PBEsol run on Au4C3 (space group R-3m), at 2.5 GPa finished: average DOS within approximately ±0.2 eV of the Fermi level = 0.421 states/eV per atom
WC run on AuGaAl intermetallic (space group F-43m, #216), +4.5% biaxial strain parallel to (001) finished: average DOS within approximately ±0.2 eV of the Fermi level = 0.327 states/eV per atom, avg. Fermi velocity v_F = 10.33 10⁵ m/s, energy relative to the unstrained structure = 21.20 meV/atom, avg. in-plane stress (+ = tension) = 3.733 GPa
LAK run on B19 WIr, shear strain of +2.25% between the [001] and [010] directions finished: average DOS within approximately ±0.2 eV of the Fermi level = 0.576 states/eV per atom, avg. Fermi velocity v_F = 5.925 10⁵ m/s
PBE run on cobalt platinum nickel silicide (CoPt2Ni2Si4) (space group P3m1, #156), +0.5% axial strain in the [0001] direction finished: average DOS within approximately ±0.2 eV of the Fermi level = 0.491 states/eV per atom, energy relative to the unstrained structure = 0.126 meV/atom, uniaxial stress (tension positive) = 0.596 GPa
PBE run on barium tantalum oxide (BaTaO3) (space group Pm-3m, #221) finished: average DOS within approximately ±0.2 eV of the Fermi level = 0.235 states/eV per atom, G_Hill = 96.75 GPa, E_VRH = 245.7 GPa, elastic stiffness constant C11 = 336.8 GPa, elastic stiffness constant C12 = 98.17 GPa, elastic stiffness constant C44 = 84.06 GPa
PBEsol run on ordered Ta0.5Nb0.5C (space group P-3m1, #164) finished: average DOS within approximately ±0.2 eV of the Fermi level = 0.458 states/eV per atom, avg. Fermi velocity v_F = 4.257 10⁵ m/s
PBEsol run on W5Mo2 intermetallic (space group I4/mmm, #139), +2.4% biaxial strain parallel to (001) finished: average DOS within approximately ±0.2 eV of the Fermi level = 0.541 states/eV per atom, energy relative to the unstrained structure = 32.34 meV/atom, avg. in-plane stress (+ = tension) = 13.24 GPa
PW91 run on C1 N1 Nb1 Ta1 (space group P3m1, #156), -1.2% biaxial strain parallel to (0001) finished: average DOS within approximately ±0.2 eV of the Fermi level = 0.583 states/eV per atom
PBE run on ordered Ga0.125Al0.875 (space group Cmmm, #65), -1% axial strain in the [010] direction finished: average DOS within approximately ±0.2 eV of the Fermi level = 0.422 states/eV per atom
PBE run on Fe2Co2Pd3Ni intermetallic (space group P2/m, #10), -0.8% biaxial strain parallel to (001) finished: average DOS within approximately ±0.2 eV of the Fermi level = 0.893 states/eV per atom, spin polarisation near the Fermi level = -69.30 %, largest local magnetic moment (spin contribution) = 2.937 Bohr magnetons, energy relative to the unstrained structure = 2.031 meV/atom, avg. in-plane stress (+ = tension) = -3.099 GPa
PW91 run on C3 Ge1 Sn4 (space group P3m1, #156), +1.5% biaxial strain parallel to (11-20), zero out-of-plane strain finished: average DOS within approximately ±0.2 eV of the Fermi level = 0.256 states/eV per atom, energy relative to the unstrained structure = 5.216 meV/atom, avg. in-plane stress (+ = tension) = 2.835 GPa
PBE+SOC run on barium cobalt iron arsenide (BaCoFeAs2) (space group I-4m2, #119), -2% biaxial strain parallel to (001) finished: average DOS within approximately ±0.2 eV of the Fermi level = 0.563 states/eV per atom
PBE run on Cu2AuBi intermetallic (space group F-43m, #216) finished: average DOS within approximately ±0.2 eV of the Fermi level = 0.471 states/eV per atom, avg. Fermi velocity v_F = 7.466 10⁵ m/s
PBE run on vanadium carbide (VC2) (space group P6/mmm, #191), lattice fixed to that of VB2 finished: average DOS within approximately ±0.2 eV of the Fermi level = 0.707 states/eV per atom, largest local magnetic moment (spin contribution) = 0.000 Bohr magnetons, ħω_p (directional average) = 8.742 eV, bare in-plane plasma frequency ω_p,ab = 8.828 eV, Drude plasma energy ħω_p along the c axis = 8.567 eV, ρ × λ (directional average) = 3.794 10⁻¹⁶ Ω m²
r2SCAN+rVV10 run on strontium cadmium oxide (SrCdO2) (space group P4/mmm, #123) finished: average DOS within approximately ±0.2 eV of the Fermi level = 0.072 states/eV per atom
PBEsol run on RuCu3 intermetallic (space group P-6m2, #187) finished: average DOS within approximately ±0.2 eV of the Fermi level = 0.777 states/eV per atom, avg. Fermi velocity v_F = 4.423 10⁵ m/s
r2SCAN run on Co2PtNiSi4 (space group Pm) finished: average DOS within approximately ±0.2 eV of the Fermi level = 0.214 states/eV per atom
SCAN run on zirconium titanium platinum silicide (Zr2TiPtSi4) (space group Pm, #6), -1% biaxial strain parallel to (001) finished: average DOS within approximately ±0.2 eV of the Fermi level = 0.434 states/eV per atom
PBEsol run on TaNbAsP (space group Imm2), +1.5% uniaxial strain along [100] (remark: doubtful: the k-mesh, or the interpolation on it, may be too coarse) finished: average DOS within approximately ±0.2 eV of the Fermi level = 0.159 states/eV per atom, avg. Fermi velocity v_F = 3.140 10⁵ m/s
PBE run on AlGa3Bi4 (space group P-43m) (remark: doubtful) finished: average DOS within approximately ±0.2 eV of the Fermi level = 0.065 states/eV per atom
PBE run on RuFeAl2 intermetallic (space group P4/mmm, #123), under 4 GPa finished: average DOS within approximately ±0.2 eV of the Fermi level = 0.909 states/eV per atom, avg. Fermi velocity v_F = 3.564 10⁵ m/s, spin polarisation near the Fermi level = -46.98 %
r2SCAN run on β-tin Si (space group I41/amd) finished: average DOS within approximately ±0.2 eV of the Fermi level = 0.328 states/eV per atom, avg. Fermi velocity v_F = 13.43 10⁵ m/s
PBE run on titanium molybdenum silicide (TiMoSi2) (space group P21/m, #11), ε = -3.6% along [001], all other strain components zero finished: average DOS within approximately ±0.2 eV of the Fermi level = 0.440 states/eV per atom
r2SCAN run on tantalum vanadium sulfide (TaVS5) (space group Pm, #6) finished: average DOS within approximately ±0.2 eV of the Fermi level = 0.385 states/eV per atom
optB88-vdW run on AuAgSc2 (space group Fm-3m) finished: average DOS within approximately ±0.2 eV of the Fermi level = 0.805 states/eV per atom, avg. Fermi velocity v_F = 3.757 10⁵ m/s, G_Hill = 34.56 GPa, E_VRH = 92.87 GPa, elastic stiffness constant C11 = 128.5 GPa, elastic stiffness constant C12 = 84.02 GPa
SCAN run on TiMoN2 (space group P4/mmm) finished: average DOS within approximately ±0.2 eV of the Fermi level = 0.549 states/eV per atom, avg. Fermi velocity v_F = 5.490 10⁵ m/s
PBE run on TaAl (space group Pm-3m) finished: average DOS within approximately ±0.2 eV of the Fermi level = 0.961 states/eV per atom, avg. Fermi velocity v_F = 4.366 10⁵ m/s
MS2 run on Mn6GaSn intermetallic (space group P-6m2, #187), ferromagnetic finished: average DOS within approximately ±0.2 eV of the Fermi level = 0.787 states/eV per atom, spin polarisation near the Fermi level = -17.93 %, largest local magnetic moment (spin contribution) = 2.341 Bohr magnetons
PBE run on SiGe (space group P2/c), +3% biaxial strain in the (001) plane finished: average DOS within approximately ±0.2 eV of the Fermi level = 0.400 states/eV per atom, energy relative to the unstrained structure = 15.53 meV/atom, avg. in-plane stress (+ = tension) = 4.388 GPa
r2SCAN run on NiCu4 intermetallic (space group C2/m, #12), -0.5% biaxial strain parallel to (100) finished: average DOS within approximately ±0.2 eV of the Fermi level = 0.409 states/eV per atom
PBE+D3(BJ) run on copper indium oxide (space group P3m1, #156), +3% axial strain in the [0001] direction finished: average DOS within approximately ±0.2 eV of the Fermi level = 0.456 states/eV per atom, avg. Fermi velocity v_F = 1.805 10⁵ m/s, energy relative to the unstrained structure = 2.819 meV/atom, uniaxial stress (tension positive) = 2.091 GPa
PBE+D3(BJ) run on S1 Se1 Sn1 (space group P-3m1, #164), lattice fixed to that of WSSe finished: average DOS within approximately ±0.2 eV of the Fermi level = 0.502 states/eV per atom, elastic stiffness constant C11 = 107.2 GPa, elastic stiffness constant C12 = 39.01 GPa, elastic stiffness constant C13 = 69.47 GPa, elastic stiffness constant C33 = 120.6 GPa, elastic stiffness constant C44 = -7.86 GPa